DFT results

AgPa3N4SeS [R3m, rhombohedral] was studied in DFT-HSE06, where its calculated min. direct gap equals 2.21 eV and its ρ equals 9.24 g cm⁻³.
Y4C3Br4 [P2/m, monoclinic] was studied in r2SCAN+D4, where its average volume per atom equals 23.0 A^3/atom.
Sc4N3 [C2/c, monoclinic] was studied in DFT-r2SCAN, where its G equals 119 GPa and its Young's modulus (Y) equals 285 GPa.
MnAl4C2 [C2/m, monoclinic] was studied in DFT-r2SCAN, where its ρ equals 3.14 g cm⁻³, its formation energy with respect to competing phases equals 185 meV per atom, its atomization energy per atom equals 4.75 eV per atom and its total density of states (TDOS) at EF equals 0.17 per eV per atom.
Within r2SCAN+rVV10, PbSe3 (101) [P-42_1m, tetragonal] is found to have a surface energy γ of 0.37 J/m2.
Within r2SCAN0, GeSiB2As4O13 [P1] is found to have a calculated min. direct gap of 7.01 eV, a calculated fundamental gap including spin–orbit effects of 6.87 eV, a ρ of 3.16 g cm⁻³ and a formation energy with respect to competing phases of 56 meV per atom.
Within r2SCAN0, scandium tantalate (ScTaO4) [C2/m, monoclinic] (remark: without LO-TO splitting) is found to have a highest phonon wavenumber at q = 0 (without LO–TO splitting) of 905 cm^-1.
MgNiO2 [I4_1/amd, tetragonal] (temperature: 300) was studied in Boltzmann equation in r2SCAN+U (remark: without scattering by spins), where its r2SCAN+U direction-averaged lattice thermal conductivity κL at room temperature equals 37.0 W m-1 K-1, its r2SCAN+U BTE phonon thermal conductivity κph in the direction of poorest heat conduction at room temperature equals 35.74 W m-1 K-1 and its ratio of κph along the most conductive direction to that along the least conductive (300 K, Boltzmann equation, r²SCAN+U) equals 1.05.
The (102) surface of CuZn2GaS4 [I-4] was studied in DFT-r2SCAN, where its surface energy γ equals 0.57 J/m2.
Within r2SCAN+rVV10, TlNbI3Br2Cl [P1] is found to have an average volume per atom of 36.7 A^3/atom.
Within DFT-PBEsol, the (103) surface of Nd2BiO2 [I4/mmm] is found to have a surface energy γ of 0.78 J/m2.
Mg2Rh3Sb (10-11) [R-3m, rhombohedral] was studied in DFT-PBEsol, where its surface energy γ equals 1.39 J/m2.
Within PBEsol, with HSE06's band energies, chalcopyrite BeSiAs2 (carriers: holes) is found to have a percentage of hole resistivity due to acoustic phonon scattering (rounded to the nearest 5%) of 25 % and a hole DOS effective mass from the HSE06 band structure of 0.61 mₑ.
Within DFT-r2SCAN, Nb5Co4CuAl2Ge3 [I-4m2, tetragonal] is found to have a bulk modulus B0 of 177 GPa.
In3AsTe3 [Pmm2, orthorhombic] was studied in DFT-HSE06, where its calculated min. direct gap equals 0.47 eV.
ScZrSe2 [P-6m2, hexagonal] was studied in DFT-PBEsol, where its calculated Eg equals 0.00 eV.
zinc silicon nitride (ZnSiN2) [I-42d, tetragonal] was studied in DFT-r2SCAN, where its E_form equals -0.95 eV per atom.
Within HSE06+D3, AlSiS3 [R-3, rhombohedral] is found to have an average volume per atom of 18.3 A^3/atom.
KGeAs (0001) [P6_3mc, hexagonal] was studied in r2SCAN+rVV10, where its surface energy γ equals 0.56 J/m2.
Pb3Ta4O13 (10-11) [R3m, rhombohedral] was studied in DFT-r2SCAN, where its surface energy γ equals 0.96 J/m2.
Within DFT-r2SCAN, the (100) face of zinc sulfide (ZnS) [P4_2/mnm, tetragonal] is found to have a surface energy γ of 0.35 J/m2.
wurtzite boron nitride was studied in DFT-r2SCAN, where its bulk modulus B0 equals 392 GPa. Measurements on it find a bulk modulus of 410 GPa (wurtzite).
RbBiO2 [Pbcm] was studied in DD-RSH-CAM with spin-orbit coupling, where its calculated excess of the smallest direct bandgap over the fundamental bandgap at the DD-RSH-CAM level equals 0.10 eV.
Within DFT-r2SCAN, Mo4TcSiB2 [Amm2, orthorhombic] is found to have a magnetization M of 0.00 μB/atom.